DFT results

Calculations on an O atom (bonded to 2 In and 1 Ga; to 2 In and 2 Ga without the defect; 3.10 Å from the defect) at interstitial H (charge +1; as a hydroxyl; nearest metals Ga at 2.2 Å, Ga at 2.4 Å, Ga at 2.5 Å, In at 2.9 Å and Ga at 3.3 Å) in amorphous In-Ga oxide (In:Ga = 1:2) with HSE06 on r²SCAN geometries (remark: such values missed their lab check; a learned potential made the glass) yield a ¹⁷O quadrupolar coupling constant C_Q of 4.68 MHz.
With DFT-r2SCAN, we obtain for an O atom (bonded to 2 In, 1 Ga and 1 Zn; 3.26 Å from the defect) at an O vacancy (charge 0; the missing O was bonded to 3 In and 1 Ga; nearest metals Ga at 1.6 Å, In at 2.0 Å, In at 2.6 Å, In at 2.6 Å and In at 3.6 Å) in amorphous mixed oxide of indium, gallium and zinc in the atomic proportions 3:2:1 (remark: such values missed their lab check; a learned potential made the glass) a ¹⁷O quadrupolar coupling constant C_Q of -1.96 MHz and an EFG asymmetry parameter η of 0.66.
Calculations on an O atom (bonded to 2 In and 2 Ga; 3.21 Å from the defect) at an O vacancy (charge 0; the missing O was bonded to 1 In and 3 Zn; nearest metals In at 1.4 Å, Zn at 1.9 Å, Zn at 2.0 Å, Zn at 2.2 Å and Zn at 3.2 Å) in amorphous mixed oxide of indium, gallium and zinc in the atomic proportions 2:1:3 with LAK on r²SCAN geometries (remark: such values missed their lab check; a learned potential made the glass) yield a ¹⁷O quadrupolar coupling constant C_Q of -3.32 MHz.
With DFT-r2SCAN, we obtain for an O atom (bonded to 1 In, 1 Ga and 1 Zn at 1.84 to 2.06 Å) in amorphous mixed oxide of indium, gallium and zinc in the atomic proportions 1:2:1 (pristine, quenched model 8) (remark: such values missed their lab check; a learned potential made the glass) a ¹⁷O quadrupolar coupling constant C_Q of 5.23 MHz and an EFG asymmetry parameter η of 0.57.
Calculations on an O atom (bonded to 4 Zn; 3.51 Å from the defect) at interstitial H (charge -1; as a hydroxyl; nearest metals Zn at 2.5 Å, Zn at 2.5 Å, Zn at 3.3 Å, Zn at 3.4 Å and Zn at 3.6 Å) in amorphous Ga-Zn oxide (Ga:Zn = 1:5) with HSE06 on r²SCAN geometries (remark: such values missed their lab check; a learned potential made the glass; it may ionize in a larger cell; metals trap two of the electrons, and in HSE06 such forms are almost never as stable as charge +1) yield a ¹⁷O quadrupolar coupling constant C_Q of 1.96 MHz.
Calculations on an O atom (bonded to 3 Ga; 2.54 Å from the defect) at interstitial H (charge +1; as a hydroxyl; nearest metals Ga at 2.4 Å, Ga at 2.5 Å, In at 2.7 Å, Ga at 2.9 Å and Ga at 3.0 Å) in amorphous mixed oxide of indium, gallium and zinc in the atomic proportions 2:3:1 with HSE06 on r²SCAN geometries (remark: such values missed their lab check; a learned potential made the glass; the sign means little, as η is near 1) yield a ¹⁷O quadrupolar coupling constant C_Q of 4.31 MHz.
Calculations on an O atom (bonded to 1 In, 1 Ga and 2 Zn at 1.92 to 2.22 Å) in amorphous mixed oxide of indium, gallium and zinc in the atomic proportions 1:4:1 (pristine, quenched model 3) with HSE06 on r²SCAN geometries (remark: such values missed their lab check; a learned potential made the glass; the sign means little, as η is near 1) yield a ¹⁷O quadrupolar coupling constant C_Q of 2.09 MHz.
Calculations on an O atom (bonded to 2 Ga and 1 Zn; 3.35 Å from the defect) at an O vacancy (charge +2; the missing O was bonded to 3 Ga; nearest metals Ga at 1.9 Å, Ga at 2.8 Å, Ga at 2.9 Å, Ga at 3.1 Å and Ga at 3.6 Å) in amorphous Ga-Zn-O with Ga:Zn = 5:1 with DFT-r2SCAN (remark: such values missed their lab check; a learned potential made the glass; includes a lasting rearrangement of the glass; the sign means little, as η is near 1) yield a ¹⁷O quadrupolar coupling constant C_Q of -5.75 MHz and an EFG asymmetry parameter η of 0.95.
With LAK on r²SCAN geometries, we obtain for an O atom (bonded to 2 Ga and 1 Zn; 2.98 Å from the defect) at interstitial H (charge +1; as a hydroxyl; nearest metals Ga at 2.3 Å, Ga at 2.3 Å, Zn at 2.4 Å, Ga at 2.7 Å and Zn at 3.0 Å) in amorphous Ga-Zn-O with Ga:Zn = 1:1 (remark: such values missed their lab check; a learned potential made the glass; includes a lasting rearrangement of the glass) a ¹⁷O quadrupolar coupling constant C_Q of 3.79 MHz.